Calculated properties

At the r²SCAN level, W3Nb2Ta (space group P4/mmm) shows an unscreened Drude plasma energy of 7.81 eV, a minimum unscreened ħω_p over polarizations of 7.37 eV, a position of the lowest plasmon resonance of 14.65 eV, a plasmonic quality factor −ε_1/ε_2 at 633 nm of 0.26, a total solar absorptance of an opaque surface of 34 % and a light transmittance τ_v of a 10 nm layer of 24 %.
At the r2SCAN+rVV10 level, FeFr2S2 (space group Ibam) shows an iron 3d occupation number per atom of 6.4, an iron 3d band centre (filled states only, valence band top at zero) of -3.04 eV, a sulfur 3p occupation number per atom of 5.2 and a sulfur 3p band centre (filled states only, valence band top at zero) of -2.91 eV.
At the r²SCAN level, RhIr3 (space group I4/mmm) shows an elastic stiffness C11 of 586 GPa, an elastic stiffness C12 of 239 GPa, an elastic stiffness C13 of 243 GPa, an elastic stiffness C33 of 584 GPa, an elastic stiffness C44 of 262 GPa and an elastic stiffness C66 of 261 GPa.
At the r²SCAN level, AgPd6Mo (space group P4/mmm) (remark: metallic, and in good metals electrons carry most of the heat) shows a Pugh's ratio B/G of 2.67, a longitudinal elastic wave velocity (v_l) of 4.90 km/s, a S-wave velocity V_S of 2.45 km/s, an average elastic wave velocity v_m of 2.75 km/s, a T_Debye of 331 K and a minimal lattice thermal conductivity (k_min) of 0.89 W/m-K.
At the r2SCAN+U level, NiCu2GeO4 (space group P2/m) shows an average Bader volume per Cu atom of 14.2 Å^3, an average Bader volume per Ni atom of 8.6 Å^3, an average Bader volume per Ge atom of 6.2 Å^3 and an average Bader volume per O atom of 10.8 Å^3.
According to r²SCAN, SnSrBaO4 (space group Cmcm) has an elastic stiffness C44 of 51.6 GPa, an elastic stiffness C55 of 80.8 GPa and an elastic stiffness C66 of 45.6 GPa.
According to r²SCAN, Hf4FeNi (space group I422) has an electric field gradient V_zz at Ni of -1.03 ×10²¹ V/m², a nickel electric field gradient (EFG) asymmetry parameter of 0.25, a magnitude of the Ni quadrupole coupling constant of 4.02 MHz and a highest pure quadrupole resonance frequency of nickel of 2.03 MHz.
At the r2SCAN+U level, CaTaWO6 (space group P42nm) shows a net magnetization of 0.11 μ_B/atom.
According to r²SCAN, La2PdGe (space group P21/m) has a ratio of absorption cross-section to particle volume for a small sphere suspended in water at wavelengths of 400 to 700 nm of 18 μm²/μm³ and a ratio of absorption cross-section to particle volume for a small sphere suspended in water at wavelengths of 700 to 1350 nm of 5.8 μm²/μm³.
According to r2SCAN+rVV10, Bi3La4N2 (space group C2/m) has an elastic stiffness C46 of 12.3 GPa.
At the r²SCAN level, FeHfSc2 (space group Cmcm) shows an electric field gradient V_zz at Sc of -1.04 ×10²¹ V/m², a scandium electric field gradient (EFG) asymmetry parameter of 0.35, a magnitude of the Sc quadrupole coupling constant of 5.55 MHz, a highest pure quadrupole resonance frequency of scandium of 1.17 MHz, an electric field gradient V_zz at Hf of -16.8 ×10²¹ V/m² and a hafnium electric field gradient (EFG) asymmetry parameter of 0.66.
According to r²SCAN, In2Mg7Ba3 (space group P2/m) has an elastic stiffness C11 of 38.1 GPa, an elastic stiffness C12 of 19.2 GPa, an elastic stiffness C13 of 19.3 GPa, an elastic stiffness C22 of 52.0 GPa, an elastic stiffness C23 of 10.4 GPa and an elastic stiffness C33 of 43.0 GPa.